Computed values

1. Fe2CsSe3 (Cmcm, #63), (110) slab, 14.8 Å film: HISS (remark: doubtful: this k-mesh is coarse for a metal) vacuum work function 4.08 eV
2. RuTa2Si2 (C2/m, #12), (100) slab, 8.6 Å film: PBEsol vacuum work function 4.27 eV
3. Cu2NiAsS4 (I-42m), (100) surface, 7.8 Å film: HISS vacuum work function 5.34 eV
4. MoTa (C2/m, #12), (100) slab, 11.9 Å film: LDA vacuum work function 3.77 eV
5. TaZr3N2 (Cmcm, #63), (010) slab, 11.0 Å film: HSE06 vacuum work function 3.60 eV
6. ScTeI, P substituting for Te in a sheet, 1 in 12: r2SCAN (remark: doubtful) vacuum work function 5.81 eV
7. SnSb3Te6, Cl substituting for Te (site 3 of 6) in a sheet, 1 in 12: HSE06 (remark: doubtful) vacuum work function 5.02 eV
8. Mg4Pd2GaAl (P-6m2), (11-20) surface, 4.4 Å film: r2SCAN vacuum work function 3.88 eV
9. HfRuCoAl (F-43m), (110) surface, 8.6 Å film: HISS vacuum work function 4.10 eV
10. CrCo5 (Amm2), (010) surface, 4.9 Å film: r2SCAN (remark: doubtful) vacuum work function 4.48 eV
11. Rh2CrTe4 (C2/m, #12), (110) slab, 7.5 Å film: HISS (remark: doubtful: this k-mesh is coarse for a metal) vacuum work function 5.08 eV
12. ZnAgHf (P-6m2, #187), (11-20) slab, 4.5 Å film: r2SCAN vacuum work function 4.32 eV
13. Ti4Co (I4/m), (100) surface, 10.5 Å film: BEEF-vdW vacuum work function 3.79 eV
14. ZnNiIrTa (I-4m2, #119), (100) slab, 7.8 Å film: MVS vacuum work function 4.75 eV
15. Co2Pt2Cu (Imm2), (010) surface, 3.6 Å film: HSE06 vacuum work function 4.63 eV
16. Mo6WNb3 (P2_1/m, #11), (100) slab, 15.0 Å film: optB88-vdW vacuum work function 3.91 eV
17. BaPdGa, (110) film, about 10 Å thick (on the ordered crystal's own axes), with La for the outermost Ba: HISS vacuum work function 2.68 eV
18. NbNiO4 (C2/m, #12), (100) slab, 11.4 Å film: r2SCAN vacuum work function 6.39 eV
19. Sc3SiSe, (100) film, about 15 Å thick (on the ordered crystal's own axes): r2SCAN vacuum work function 3.01 eV
20. Pd2AsTe, (11-20) film, about 8 Å thick, with Se for the outermost Te: LDA vacuum work function 5.22 eV
21. Ni2Pt, (010) film, about 11 Å thick, with Fe for the outermost Ni: r2SCAN vacuum work function 5.09 eV
22. IrMn2N (P-6m2, #187), (11-20) slab, 6.6 Å film: HSE06 (remark: doubtful: the result may owe much to the strain of another method's geometry) vacuum work function 4.04 eV
23. 1T-CoSe2, sheet, 2 layers: TM vacuum work function 5.50 eV
24. Sn2Pt4YCa (P-6m2, #187), (11-20) slab, 6.8 Å film: PBEsol vacuum work function 4.04 eV
25. WP2 (C2/m, #12), (110) slab, 8.7 Å film: optB88-vdW vacuum work function 5.12 eV
26. In3CoSc3Ge2 (P-62m, #189), (10-10) slab, 6.1 Å film: PBEsol vacuum work function 3.86 eV
27. SnNi2BaSb (P4/nmm, #129), (100) slab, 6.8 Å film: BEEF-vdW vacuum work function 3.60 eV
28. orthorhombic FeB4, (010) slab, 5.3 Å film: PBEsol vacuum work function 5.91 eV
29. GaAg6Au5, (001) film, about 12 Å thick ({110} on the underlying tetragonal axes), with In for the outermost Ag: r2SCAN (remark: doubtful) vacuum work function 4.25 eV
30. TaP (I4_1md, #109), (100) slab, 5.0 Å film: r2SCAN+SOC vacuum work function 4.77 eV
31. Ga2CaSr (Amm2, #38), (110) slab, 9.1 Å film: HSE06 vacuum work function 3.02 eV
32. TaSnSSe3, Bi substituting for Se (next to 1 Sn and 2 Ta) in a sheet, 8.33% Bi: r2SCAN (remark: doubtful) vacuum work function 5.35 eV